First-principles data

compound; case; theory; length of the shorter of the two newly formed C–O bonds in the product [Å]; larger of the two new carbon–oxygen bond lengths in the product structure [Å]
α-cristobalite SiO2(101) with 4.9 single silanols per nm²; "reaction O-Mg(EtCp)* + O3 → O-Mg(EtCpO3)* (oxidant's insertion; following O-H* + Mg(EtCp)2 → O-Mg(EtCp)* + EtCpH; the grafted Mg is bonded to one O and one OH of the surface), 1.63 nm² cell"; r²SCAN+rVV10; 1.45; 1.46